Formula, Symmetry, Case, Functional, Remark, Result, lab value
RhCu5, Cmmm, "(100) surface, 3.7 Å film", DFT (PBEsol), -, work function 4.94 eV, -
Cu2ZnSnSe4, I-42m, -, HSE06 hybrid DFT, -, calculated widest gap near the Fermi level 0.612 eV; calculated gap between filled and empty levels 0.612 eV, Cu2ZnSnSe4 (I-4): band gap = 1.0 eV (direct)
Li4Sc3InTe8, C2/m, -, r2SCAN meta-GGA, doubtful: the gap is so narrow that the bands may be inverted, hole mass (harmonic mean over directions) 0.333 m_e, -
CuAl2O4 (copper(II) aluminate), I41/amd, "Na_Al defect, 1/8 substitution", MACE-MPA-0 (machine-learned potential), -, substitution energy 6.21 eV, -
InGa3N2Sb2 (11-20) surface, R3m, 7.6 Å thick layer, DFT (PBEsol), -, surface energy 0.14 J/m², -
CrV2MoO6, R3, "Al substituting for Mo, 1 in 4", SOGGA, not the ground state; doubtful, calculated gap between filled and empty levels 0.000 eV, -
Zr2Ru3PdSi3 (zirconium ruthenium palladium silicide), Amm2, "(110)-oriented surface, 3.5 Å thick layer", DFT (PBEsol), -, calculated band gap 0.00 eV, -
η-Ti3Cu3O, -, -, HSE06 hybrid DFT, -, density of states within about 0.4 eV of the Fermi level 0.608 states/eV per atom, -
SrCd6Ag4 intermetallic, P-6m2, -, HSE06 hybrid DFT, -, density of states within about 0.4 eV of the Fermi level 0.367 states/eV per atom, -
Ni3Fe4Cu, Cmmm, -, EAM (force field), -, volume 11.5 Å³ per atom, -
ScHf2N3, P-3m1, "(10-10) surface, 13.7 Å film", PET-OMat-S (machine-learned potential), -, surface energy 2.69 J/m², -
SnGe5Te6, Pm, -, HSE06 hybrid DFT, -, calculated widest gap near the Fermi level 0.723 eV; calculated gap between filled and empty levels 0.723 eV, -